Simulation summary

* diffusion of the interstitial H along the Σ3 (111)[1-10] symmetric tilt grain boundary in CsCl-type NiAl: RPBE (remark: not checked against measurements) segregation energy from the same defect in bulk NiAl (negative if bound) -0.60 eV
* baddeleyite (ZrO2), chlorine dopant on an oxygen site adjacent to an yttrium dopant on a zirconium site, charge +4, at a 3-fold site of O, C1 symmetry, atom: the defect's Cl, with 4 O, 3 Zr and 1 Y as neighbours: r²SCAN (remark: the structure may be metastable in r2SCAN; may depend on the cell's size and k-points) single-atom (Einstein) wavenumber (stiffest axis, with all other atoms held) 465 cm-1, single-atom (Einstein) wavenumber (middle axis, with all other atoms held) 356 cm-1, single-atom (Einstein) wavenumber (softest axis, with all other atoms held) 333 cm-1
* H-terminated Si(110) (apart from the reaction site), loss peak (mostly the symmetric Ge-H stretch of GeH3 bonded to Ge) in the infrared difference spectrum (after less before, reacting groups only, field normal to the surface, 20 cm-1 line width) of the step GeH3* → GeH* + H2(g) (at two bonded surface atoms (Ge-GeH3 and Ge-H)), 1.3 nm² cell: r2SCAN+rVV10 (remark: the product may have lower forms) harmonic wavenumber 2114 cm-1
* free-standing (0001) film of 4 cation layers cut from layered hexagonal (P63/mmc) ZnO, indexed on a 3.4 × 3.4 × 4.4 Å cell, bare: one-shot HSE06 on r2SCAN+rVV10 orbitals and geometries (remark: not checked against measurements; the k-mesh can miss a band edge) ionisation energy (mean of both faces) 6.82 eV, electron affinity (mean of both faces) 3.78 eV, calculated band gap (counting any surface states) 3.05 eV
* wurtzite AlN (P6_3mc, No. 186), indium dopant on an aluminum site, neutral, 1e20 defects/cm³, averaged over directions: PBEsol (partly with r2SCAN force constants) + T-matrix and Boltzmann transport (remark: the same calculation in r2SCAN missed its lab check) lattice thermal conductivity at 200 K 172 W/(m K), lattice thermal conductivity at 400 K 102 W/(m K), lattice thermal conductivity at 600 K 72.9 W/(m K)
* reaction MoCl5(g) + 5/2 H2(g) → Mo(s) + 5 HCl(g): CCSD(T) with measured sublimation enthalpies reaction enthalpy at 298 K -1.01 eV
* acetic acid vapor adsorbed on unpassivated Al(111), coverage 0.91 per nm², intact: r2SCAN+rVV10 work function change on adsorption -0.35 eV
* amorphous InZnO_x (In/Zn = 1/3), O atom (bonded to 1 In and 3 Zn at 1.93 to 2.26 Å), defect-free, quenched sample 3: LAK on r2SCAN geometries (remark: such values missed their lab check; a learned potential made the glass) quadrupole coupling C_Q of ¹⁷O -2.05 MHz
* HBr on Ru(0001)-(1×1)-H with H in fcc hollow sites, coverage 0.99 per nm², intact: r2SCAN+rVV10 deformation energy of the surface 0.00 eV, deformation energy of the adsorbate 0.00 eV, interaction energy of the deformed adsorbate and surface -0.21 eV, nonlocal dispersion term of the adsorption energy -0.13 eV, zero-point energy change on adsorption 0.01 eV, highest harmonic wavenumber of the adsorbate 2435 cm-1
* a-In–Ga–Zn–O with cation ratio In:Ga:Zn = 3:1:2, O atom (bonded to 2 In and 1 Zn; 2.92 Å from the defect) at an O vacancy (charge +2; the missing O was bonded to 1 In, 1 Ga and 2 Zn; nearest metals Zn at 2.6 Å, Zn at 2.9 Å, Ga at 3.1 Å, In at 3.1 Å and In at 3.4 Å): HSE06 on r2SCAN geometries (remark: such values missed their lab check; a learned potential made the glass; includes a lasting rearrangement of the glass) quadrupole coupling C_Q of ¹⁷O 6.62 MHz
* gas-phase dissociative ionization e⁻ + InH2Ph → InHPh⁺ + H + 2 e⁻: CCSD(T)//ωB97X-D3(BJ) (remark: not checked against measurements) thermochemical threshold energy at 0 K 9.21 eV
* gas-phase dissociative ionization e⁻ + Ir(MeCp)(cod) → Ir(MeCp) + cod⁺ + 2 e⁻, cod: 1,5-cyclooctadiene: B2GP-PLYP-D3(BJ)//ωB97X-D3(BJ) (remark: not checked against measurements) thermochemical threshold energy at 0 K 14.23 eV
* amorphous InGaO_x (In/Ga = 1/2), H atom (of a hydroxyl; nearest O at 0.980 and 1.88 Å; its O has In at 2.13 Å (which has 6 O), In at 2.17 Å (6 O)) at interstitial H (charge +1; as a hydroxyl; nearest metals Ga at 2.4 Å, In at 2.5 Å, Ga at 2.6 Å, In at 2.7 Å and Ga at 2.8 Å): HSE06 on r2SCAN geometries (remark: such values missed their lab check, which had only other elements; a learned potential made the glass) quadrupole coupling C_Q of ²H 0.245 MHz, field-gradient asymmetry η 0.08
* Ir (Fm-3m), free-standing 0.22 nm thick (111) film, 1 atomic layer, 300 K, current along [1-21]: r²SCAN (remark: not checked against measurements; the relaxation wasn't fully converged; magnetic here, unlike the bulk, perhaps spuriously) ballistic conductance per width 8.64 G₀/nm, ballistic conductance per cross-sectional area 3.01 ×10¹⁵ S/m², ratio to the bulk's ballistic conductance per area 1.51, ratio to the bulk's conductivity (at the same constant relaxation time) 1.62, share of the ballistic conductance in the majority spin channel 29 %
* rutile TiO2/GeO2 (001) superlattice, 3 and 3 cation planes in turn, stress-free, space group Amm2, the ideal rutile cell's axes a ≤ b: LDA (remark: not checked against measurements) lattice constant a 4.460 Å, lattice constant b 4.460 Å, lattice constant c 2.913 Å, volume per formula unit 28.97 Å³, largest deviation of a cell angle from 90° 0.3 degrees
* HfO2 (polar orthorhombic, Pca2_1) with Y on 6.25% of cation sites and O-site vacancies of which 1.56% of O sites are compensating and 1.56% uncompensated, stress-free, one quasi-random Hf30Y2O62 cell, uniform polarization reversal through the tetragonal structure: r2SCAN+rVV10 mean travel of the anions relative to the cations 0.548 Å, effective charge of an anion over its travel -1.94 e
* reaction Ti(N(CH3)2)2Cl2* → Ti(N(CH3)2)2Cl* + Cl* on Al-terminated Al3Ti(110): optB88-vdW//rev-vdW-DF2 (remark: the same calculation in rev-vdW-DF2 missed its lab check) activation barrier from the adsorbed reactant 0.52 eV, energy of the transition state relative to the gas-phase reactant -1.71 eV
* reaction MoO(OH)* → MoO* + OH* on Mo/Si-terminated tetragonal MoSi2(110): r2SCAN+rVV10//rev-vdW-DF2 (remark: this method puts whole depositions too far uphill) reaction energy (each species adsorbed separately) 1.23 eV
* amorphous SiO2 with 4.1 Si-CH3 per nm², MoOCl4 adsorbed, 1.45 nm² cell: r2SCAN+rVV10 (remark: one patch of a glass that a learned potential made; the slab may have a lower form) change in the cell's dipole moment on adsorption (positive if its positive end points outward) -0.12 e Å, zero-point correction to the adsorption energy 0.02 eV, harmonic entropy of adsorption (250 °C, 1 bar) -170 J/(mol K)
* Ta-doped InGaZnO4 (R3m, 6.25% of In sites, 7.7×10²⁰ cm⁻³), crystal with Ga and Zn in separate layers, periodic array of neutral dopants, at the undoped r2SCAN lattice, no spin-orbit coupling: r²SCAN (remark: the same calculation in HSE06 missed its lab check; the Fermi level is uncertain) Fermi level above the valence band edge 3.089 eV, rise of the absorption edge 1.368 eV
* Cu(acac)2 adsorbed on Al-terminated θ-CuAl2(001) precovered with 5.5 C2H5 per nm², 1.83 nm² cell, acac: acetylacetonate: rev-vdW-DF2 (remark: the surface itself rearranges; it may split as it lands) net Bader charge on the adsorbate 0.00 e, work function change on adsorption -0.06 eV, highest harmonic wavenumber of the adsorbate 3107 cm-1
* aqueous conversion of [Ni(C4H4O4)(H2O)5] (octahedral, triplet, ligand bound by 1 carboxyl O) to [Ni(C4H4O4)(H2O)4] (octahedral, triplet, ligand bound by 2 carboxyl O), balanced by liquid water; ligand, in any protonation state: succinate: ωB97M-V/SMD//B3LYP-D4 with no outer waters (remark: not checked against measurements) standard Gibbs energy change at 25 °C 7.4 kJ/mol
* the gas-phase dissociative electron attachment e⁻ + Al(allyl)Me2 → AlMe2⁻ + allyl: PBE0-D3(BJ)//ωB97X-D3(BJ) (remark: not checked against measurements) thermochemical threshold energy at 0 K 2.02 eV
* CoSi2, densely packed step exposing a triangular microfacet (step B) on the (111) facet, fluorite structure, unreconstructed, terrace ending in a whole Si-Co-Si layer, one layer high, from the vicinal (553) surface with terraces 14.1 Å wide, lowest-energy edge termination in PBEsol at midway chemical potentials, whose least coordinated atom is Co with 6 neighbours, stoichiometric: r2SCAN+rVV10 on rescaled PBEsol geometries (remark: rough, as it depends on the slab's thickness; such dipoles came out smaller than the few measured ones) step dipole moment per period (positive if it lowers the work function) 0.183 D
* wurtzite BeO, lithium at an interstitial site, charge +1, no free-carrier scattering, 1e20 defects/cm³, averaged over directions: r2SCAN + T-matrix and Boltzmann transport (remark: this method missed its lab check on dopants that give free carriers; the defect's scattering is probably a little low) reduction of the lattice thermal conductivity at 300 K 34 %, added thermal resistivity at 300 K 1.5 m K/kW
* amorphous InGaZnO4, O atom (bonded to 1 In, 1 Ga and 1 Zn; 3.22 Å from the defect) at an O vacancy holding one H (charge -1; as H on metal; the missing O was bonded to 3 In; nearest metals In at 1.9 Å, In at 2.0 Å, In at 2.2 Å, Zn at 3.0 Å and In at 3.1 Å): r²SCAN (remark: such values missed their lab check; a learned potential made the glass; it may ionize in a larger cell; metals trap two of the electrons, and in HSE06 such forms are almost never as stable as charge +1) quadrupole coupling C_Q of ¹⁷O 4.28 MHz, field-gradient asymmetry η 0.06
* gas-phase reaction MoO2Br2 + SiH4 → MoO2HBr + SiH3Br: ωB97M(2)//PBE0-D3(BJ) (remark: not checked against measurements) reaction enthalpy at 298 K 62.3 kJ/mol
* gaseous SnCl3(NMe3), name: trichloro(trimethylamine)tin: ωB97M-V//ωB97X-D3(BJ) (remark: not checked against measurements) adiabatic electron affinity (the anion is in loosely held pieces) 3.33 eV
* HfSiO4 (I4_1/amd, No. 141), fluorine dopant on an oxygen site adjacent to a hafnium vacancy, charge -3, Cs symmetry, local vibrational mode: the only one, mainly a stretch of Si-F, in a phonon gap: r²SCAN (remark: its lab check passed, but had no case like this) isotope shift of the harmonic wavenumber (³⁰Si in place of ²⁸Si at a Si 1.62 Å from the defect's F) -9.7 cm-1
* OH-terminated amorphous HfO2 (6.7 OH nm⁻²), reaction [C4H12NSi]* + Ru(tmm)(CO)3 → [C4H12NSi]Ru(tmm)(CO)2* + CO (Ru(tmm)(CO)3 = tricarbonyl(trimethylenemethane)ruthenium) at a full inhibitor layer of bis(dimethylamino)dimethylsilane (bound by SiMe2(NMe2)2 + H* → SiC4H12N* + C2H7N; 1.7 per nm²), less one molecule per cell,, 1.19 nm² cell: rev-vdW-DF2//r2SCAN+rVV10 (remark: not checked against measurements; one patch of a glass that a learned potential made) reaction energy (from the separated reactants to the adsorbed products) 0.73 eV, reaction energy (from the separated reactants to the separated products) 1.16 eV
* aqueous Si etch reaction in which water assisted by the F⁻ ion splits the Si-Si bond of the model cluster Si(SiH3)F2-SiH3, 3 further explicit waters, etchant at 1 mol/L, associative path: PBE0-D3(BJ)/SMD//B3LYP-D4 (remark: this method missed its lab check) Gibbs energy barrier at 25 °C (largest rise from the reactants or any minimum reached first, even off the path) 62.6 kJ/mol, log10 of the Eyring rate per bond in s⁻¹ (25 °C, 1 mol/L of etchant) 1.8
* amorphous indium zinc oxide (1:2 In:Zn) with one O replaced by F, at an O site originally bonded to Zn at 2.02 Å, In at 2.09 Å, In at 2.13 Å, Zn at 2.22 Å: HSE (remark: a learned potential made the glass; not checked against measurements; one site in one model; may include the glass's own relaxation; the ion has left its site, so it's more like an interstitial near a neutral vacancy) transition level below conduction band (+1/-1) -0.21 eV